Y6Bi3SbSe2 (C2/m) by r2SCAN+rVV10 -> intraband plasma frequency 3.61 eV, square root of the mean-square Fermi velocity 6.79 ×10⁵ m/s, ρ·λ 26.1 ×10⁻¹⁶ Ω m², smallest intraband plasma frequency 3.34 eV, maximum plasma frequency 3.76 eV, figure of merit ρλ along the optimal transport axis 24.2 ×10⁻¹⁶ Ω m²
BiCd(BF₄)F₆ (P2₁/c, No. 14) by r2SCAN meta-GGA -> Vzz(B) 0.108 ×10²¹ V/m², (Vxx − Vyy)/Vzz at the B site 0.27, magnitude of e²qQ/h at the B site 0.106 MHz, highest nuclear quadrupole resonance frequency of boron 0.054 MHz
EuRh₂P₂ (I4/mmm, No. 139) by r2SCAN meta-GGA -> Eu 5d contribution to N(EF) in states per eV per Eu atom 0.35, Eu 4f contribution to N(EF) in states per eV per Eu atom 0.95, Rh 4d contribution to N(EF) in states per eV per Rh atom 0.93, P 3p contribution to N(EF) in states per eV per P atom 0.28
ZrTe₂S₆ (C2/m, No. 12) by r2SCAN+rVV10 shifted to the HSE06 gap -> long-wavelength refractive index 3.57, optical dielectric constant 12.7, real refractive index (589 nm) 5.11, Δn (long-wavelength limit) 0.919, birefringence Δn at 589 nm 2.363, energy at which direct absorption first reaches 1 per micrometre 1.55 eV